Computed values

TbN (Fm-3m) by r2SCAN shifted to the HSE06 gap (remark: 4f levels left out) => n(0) 3.13, ε∞ 9.81, index of refraction n for 589 nm light 2.88, direct-transition absorption onset at α = 1 × 10⁴ cm⁻¹ 1.16 eV, calculated onset energy in excess of the band gap Eg 0.37 eV, direct-transition absorption onset at α = 10 × 10⁴ cm⁻¹ 1.29 eV
KCO2N3 (P21/c) by HSE06 => calculated minimum direct band gap 4.72 eV, calculated band gap with SOC 4.72 eV
GdBe2B4O8(BO3) (Pna21) by r2SCAN => magnetization M 0.37 μB/atom
Ca3AgGa3 (C2/m) by r2SCAN => EFG tensor eigenvalue Vzz for Ag 5.37 ×10²¹ V/m², asymmetry parameter of the electric field gradient at Ag 0.14